In2GaP2As (I-4m2, tetragonal) was studied in DFT (PBEsol), where its mean atomic volume equals 24.4 Å³/atom.